Computed values

At the r2SCAN level, Ca₃AgAu₄ (P4/mmm) shows a G of 20.9 GPa, a Young's modulus E of 56.5 GPa, a Poisson's coefficient ν of 0.35, a calculated density of 9.63 g/cc, a bulk modulus under hydrostatic loading of 63.7 GPa and a universal elastic anisotropy index of 0.61.
According to r2SCAN, FePt₅P (P4/mmm) has a G of 80.5 GPa, a Young's modulus E of 217 GPa, a Poisson's coefficient ν of 0.35, a calculated density of 16.9 g/cc, a bulk modulus under hydrostatic loading of 241 GPa and a universal elastic anisotropy index of 0.54.